DFT results

tetragonal RbBa<sub>2</sub>V<sub>2</sub>F<sub>11</sub> (I4/mmm)
functional: r2SCAN+U
largest local spin moment inside an integration sphere: 1.52 μB

orthorhombic TlUOsO<sub>6</sub> (Imma)
functional: r²SCAN
largest local spin moment inside an integration sphere: 1.01 μB
E(best non-AM order) − E(best AM order): -1.3 meV per magnetic atom

tetragonal CrMnPd<sub>6</sub> (P4/mmm)
functional: r²SCAN
largest local spin moment inside an integration sphere: 4.21 μB

tetragonal EuRh<sub>2</sub>Si<sub>2</sub> (I4/mmm)
functional: r²SCAN
largest local spin moment inside an integration sphere: 6.70 μB

Sr2BiFeO6 (I4/m)
functional: r2SCAN+U
largest local spin moment inside an integration sphere: 3.94 μB

monoclinic MnO(SeO<sub>4</sub>) (C2/c)
functional: r2SCAN+U
largest local spin moment inside an integration sphere: 2.31 μB
avg. spin splitting (VBM − 1 eV to VBM): 0.045 eV
splitting between spin-up and spin-down bands averaged over the bottom 1 eV of empty states: 0.25 eV
E(best non-AM order) − E(best AM order): 0.3 meV per magnetic atom

monoclinic Ba<sub>2</sub>AgUO<sub>6</sub> (C2/m)
functional: r²SCAN
largest local spin moment inside an integration sphere: 0.39 μB

Tc2O2F3 (C2/c)
functional: r²SCAN
largest local spin moment inside an integration sphere: 0.79 μB
E(best non-AM order) − E(best AM order): -0.3 meV per magnetic atom

monoclinic FeNi<sub>4</sub>Al (C2/m)
functional: r²SCAN
largest local spin moment inside an integration sphere: 3.06 μB

monoclinic AgCuInF<sub>6</sub> (C2/c)
functional: r2SCAN+U
largest local spin moment inside an integration sphere: 0.81 μB

Fe3RhAs4 (Pm)
functional: r²SCAN
largest local spin moment inside an integration sphere: 2.40 μB

Rb3NaIrO4 (C2/c)
functional: r²SCAN
largest local spin moment inside an integration sphere: 1.16 μB
avg. spin splitting (VBM − 1 eV to VBM): 0.005 eV
splitting between spin-up and spin-down bands averaged over the bottom 1 eV of empty states: 0.008 eV
E(best non-AM order) − E(best AM order): 0.7 meV per magnetic atom